DFT results

Formula & Symmetry & System & Method & Cell volume per atom [Å³ per atom] \\
\hline
Nd$_{2}$PdPb & C2/c & - & r2SCAN & 28.4 \\
In$_{2}$WO$_{5}$(O$_{2}$) & Pna2$_{1}$ & spin polarisation off & r2SCAN+rVV10 & 12.2 \\
BiCu3O4 & Ibam & - & r2SCAN+rVV10 & 13.4 \\
Zr$_{2}$IrSn & P$\bar{1}$ & spin polarisation off & r2SCAN & 21.0 \\
YPt & Cmcm & - & r2SCAN & 22.1 \\
PaOs$_{3}$B & P6$_{3}$/mmc & - & r2SCAN & 14.9 \\
Mg$_{3}$ZrO$_{5}$ & P2$_{1}$/c & - & r2SCAN & 10.6 \\
VCuSi$_{2}$ & C2 & - & r2SCAN & 12.3 \\
MnGaPo$_{2}$ & P$\bar{3}$m1 & - & r2SCAN & 33.7 \\
Mg$_{3}$Rh$_{2}$Sb$_{4}$ & P3m1 & - & r2SCAN+rVV10 & 21.9 \\
GdAlO2 & P21/c & - & r2SCAN & 12.7 \\
CoSnO$_{4}$ & Pbcn & - & r2SCAN+U & 10.3 \\
GeSi$_{3}$ & Pmma & - & r2SCAN & 20.8 \\
Ag$_{4}$Cu$_{5}$O$_{10}$ & P$\bar{1}$ & - & r2SCAN & 12.2 \\
FeNi$_{2}$Bi & Fm$\bar{3}$m & - & r2SCAN+rVV10 & 14.2 \\
AuSn$_{5}$Ge & R$\bar{3}$m & - & r2SCAN & 29.8 \\